Task: estimate the HSE06//r2SCAN+rVV10 result for the reaction O(surface) + F2(g) → 2 F(surface) + 1/2 O2(g) on fluorinated m-ZrO2(001) (7.5 bridging F nm⁻²) after exchange of 0.9 O nm⁻² for 2 F apiece (cell area 1.07 nm²) (remark: not checked against measurements; a rebuilt layer, which a real surface needn't reach).
Answer: average reaction energy from zero to this coverage -4.80 eV

Task: estimate the rev-vdW-DF2//r2SCAN+rVV10 result for the reaction 1/2 O2(g) → O(surface) on initially bare 4H-SiC(11-20), after adsorbing 3.7 O per nm² (1.07 nm² cell) (remark: r2SCAN+rVV10 missed its lab check on metals; a lower structure may exist; a rebuilt layer, which a real surface needn't reach).
Answer: average reaction energy from zero to this coverage -4.03 eV and mean ΔE_rxn from 0.9 nm⁻² up to this coverage -4.38 eV